DFT results

monoclinic hafnia [P2$_{1}$/c], pair made of a C-for-O substitution and an Y-for-Hf substitution, charge +3, on the O site with 3 Hf at 2.04 to 2.14 Å, atom: Y with 6 O at 2.15 to 2.35 Å and 1 C at 2.70 Å, part of the defect by r2SCAN meta-GGA => Y Bader charge q (ground state) 2.22 e